Q: What does r2SCAN+SOC give for LiPdCu$_6$ (P4/mmm) (m/n superlattice, m = 1, n = 1)?
A: The density of states within about 0.4 eV of the Fermi level is 0.264 states/eV per atom.

Q: What does GGA-PBEsol give for cubic Laves phase NbCr$_2$?
A: The density of states within about 0.4 eV of the Fermi level is 1.136 states/eV per atom.